Computed values

r2SCAN meta-GGA gives a self-trapped hole in Be2SnSiAs4 (space group I-4) (remark: no self-trapped carrier was found) a trapping energy of 0.00 eV.
r²SCAN with HSE06 band edges predicts that a substitutional N impurity at the O site in hexagonal Y2O3 (space group No. 164) (site 1a at 0 0 0) has a unpaired electrons (charge +3) of 0.00, a unpaired electrons (charge +2) of 1, a unpaired electrons (charge +1) of 0.00, a unpaired electrons (charge 0) of 1 and a unpaired electrons (charge -1) of 0.00.
r2SCAN meta-GGA gives the (110) surface of Sr3PdIrO6 (space group C2/c) (ending in Pd over O, from the bulk band edges) an ionization energy of 3.91 eV.
r2SCAN meta-GGA predicts that a (110)-oriented anosovite-type Ta3N5 surface (outermost layer 2 N, subsurface N) has a surface energy of 1.26 J/m2.
r²SCAN+rVV10 predicts that Sb3SI4Cl3 (space group No. 156) has an exfoliation energy of 9.9 meV/Å², an exfoliation energy of 53 meV/atom and an exfoliation energy from a better stacking of 10.5 meV/Å².
r2SCAN meta-GGA predicts that a statistically disordered mixed crystal of MnPt1−xRhx (x = 0.75) (space group No. 221) has a mean sizes of spin moments in atomic spheres (Mn) of 3.96 μB, a mean sizes of spin moments in atomic spheres (Pt) of 0.09 μB and a mean sizes of spin moments in atomic spheres (Rh) of 0.15 μB.
r2SCAN meta-GGA predicts that a neutral vacancy on the Ca sublattice in CaCN2 (space group No. 166) (Ca-rich) has a unrelaxed formation energy of 9.36 eV.
r²SCAN with HSE06 band edges predicts that a substitutional Li impurity at the Ca site in Ag2CaO4 (space group No. 88) (remark: further charges may be stable) has a transition level above valence band (0/-1) of 0.55 eV and a transition level below conduction band (0/-1) of 1.93 eV.
r²SCAN with HSE06 band edges gives a Ca-on-Ge antisite in CaGeO3 garnet (site 4b at 0 0.25 0.62) (remark: further charges may be stable) a transition level above valence band (-1/-2) of 1.70 eV and a transition level below conduction band (-1/-2) of 2.88 eV.
r²SCAN+rVV10 with HSE06 band edges predicts that a substitutional Sn impurity at the Te site in vacancy-ordered double perovskite Cs2TeI6 (in equilibrium with the phases into which the crystal would decompose) (remark: further charges may be stable) has a formation energy with Fermi level at valence band top (charge 0) of -0.02 eV, a formation energy with Fermi level at valence band top (charge -1) of 1.55 eV and a formation energy with Fermi level at valence band top (charge -2) of 3.47 eV.
r²SCAN with HSE06 band edges predicts that O on S's site in Sm2Ti2O5S2 (space group I4/mmm) (in the growth that favours it most) has a formation energy with Fermi level at valence band top (charge +1) of 0.70 eV and a formation energy with Fermi level at valence band top (charge 0) of 0.73 eV.
r²SCAN with HSE06 band edges gives a substitutional La impurity at the Ta site in B-Ta2O5 (in the growth that favours it most) a formation energy with Fermi level in mid gap of 3.54 eV.
r²SCAN with HSE06 band edges predicts that a substitutional Ba impurity at the Rb site in HfLiRbS3 (space group No. 63) (in the growth that favours it most) (remark: further charges may be stable) has a formation energy with Fermi level in mid gap of -0.72 eV.
r2SCAN meta-GGA gives the (0001) surface of EuAl2Ge2 (space group P-3m1) (ending in Al over Ge) a tensile surface stress averaged over directions of 0.4 N/m.
r2SCAN meta-GGA gives a (10-14)-oriented ScKO2 surface (space group No. 166) (outermost layer O, subsurface KSc) a filled surface states above valence top of 0.16 eV and a tensile surface stress averaged over directions of 1.4 N/m.
r2SCAN meta-GGA predicts that a (10-1)-oriented Nb2SrO6 surface (space group No. 12) (outermost layer O, subsurface O and Nb) has a surface energy of 0.64 J/m2.
r2SCAN meta-GGA predicts that a (001)-oriented TiGeSb surface (space group No. 129) (outermost layer Sb, subsurface Ti) has a tensile surface stress averaged over directions of 0.5 N/m.
r2SCAN meta-GGA gives a (001)-oriented InPdMg2 surface (space group No. 123) (outermost layer In, subsurface Mg) a work function of 4.18 eV.
r²SCAN with HSE06 band edges predicts that a substitutional F impurity at the S site in Cu3BiS3 (space group No. 19) (site 4a at 0.09 0.81 0.43, in the growth that favours it most) has a formation energy with Fermi level at valence band top (charge +1) of 0.55 eV, a formation energy with Fermi level at valence band top (charge 0) of 1.78 eV and a formation energy with Fermi level at valence band top (charge -1) of 2.63 eV.
HSE06 hybrid DFT gives C on O's site next to interstitial F in alpha-quartz SiO2 (space group P3221) (remark: C_O–F_i can rearrange into a lower defect) a transition level above valence band (+1/0) of 2.38 eV, a transition level below conduction band (+1/0) of 5.41 eV, a transition level above valence band (0/-1) of 5.58 eV and a transition level below conduction band (0/-1) of 2.20 eV.
r²SCAN+rVV10 gives a (11-20)-oriented AgC2N3 surface (space group No. 152) (outermost layer AgC2N4 (out of Ag3C2N4), subsurface 2 C, 2 N, Ag3C2N4 and 2 C, from the bulk band edges) an ionization energy of 6.76 eV.
r2SCAN meta-GGA gives the (100) surface of B2 PdBe (space group Pm-3m) (ending in half a plane of Be over Pd) a work function of 4.40 eV.
r2SCAN meta-GGA predicts that a neutral vacancy on the W sublattice in WTi (space group No. 38) (site 2b at 0.5 0 0.74, W-rich) has a unrelaxed formation energy of 3.58 eV and a change of net moment of 0.0 μB.
r²SCAN+rVV10 predicts that a (110)-oriented CdHg2MgS4 surface (space group No. 121) (outermost layer MgCdS2, subsurface Hg2S2, from the bulk band edges) has an electron affinity of 4.88 eV.
r2SCAN meta-GGA gives the complex formed by a substitutional B impurity at the Si site and a C-on-Si antisite in 4H-SiC (space group No. 186) a transition level above valence band (+1/0) of -0.05 eV and a transition level above valence band (0/-1) of 0.52 eV.
r²SCAN with HSE06 band edges gives a vacancy on the O sublattice in Ga2SrAs2O7 (space group No. 155) (site 3b at 0 0 0.5) (remark: further charges may be stable; The perfect crystal gains by a distortion that a defect or a carrier set off in another calculation, so it is probably unstable at 0 K, and these numbers are for the undistorted form) a transition level above valence band (+2/0) of 0.99 eV and a transition level below conduction band (+2/0) of 4.38 eV.
r²SCAN+U gives the (011) facet of anapaite (Ca2Fe(PO4)2·4H2O) (outermost layer CaH, subsurface 2 O, from the bulk band edges) an ionization energy of 3.75 eV.
HSE06 hybrid DFT predicts that a (001)-oriented LaCO surface (space group No. 12) (outermost layer O, subsurface La, from the bulk band edges) has an ionization energy of 6.05 eV.
r²SCAN with HSE06 band edges gives a substitutional Y impurity at the Tb site in tetragonal TbPO4 (in the growth that favours it most) (remark: further charges may be stable) a formation energy with Fermi level in mid gap of -0.05 eV.
HSE06 hybrid DFT gives the complex formed by a substitutional La impurity at the Hf site and a substitutional Mg impurity at the Hf site in ZrHfO4 (space group No. 7) (an ordered alloy) (remark: the host may rearrange around La_Hf–Mg_Hf(+2); shallow levels aren't counted) a highest stable charge of 2 e.
r²SCAN+rVV10 gives the (110) surface of rock-salt LaSb (space group Fm-3m) (ending in LaSb over LaSb) an outer atoms move out from slab middle (La) of -0.17 Å and an outer atoms move out from slab middle (Sb) of 0.04 Å.
HSE06 hybrid DFT predicts that a vacancy on the O sublattice in Al2SrGeO6 (space group No. 15) (site 8f at 0.14 0.21 0.7) (remark: further charges may be stable) has a transition level above valence band (+2/0) of 3.01 eV and a transition level below conduction band (+2/0) of 2.60 eV.